First-principles data

Within MACE-MPA-0 (machine-learned potential), orthorhombic AlCuRu₂ (Pmm2, no. 25) is found to have a bulk modulus B0 of 207 GPa.
tetragonal InScY₂N₄ (P4mm, no. 99) was studied in PBEsol, where its bulk modulus B0 equals 176 GPa.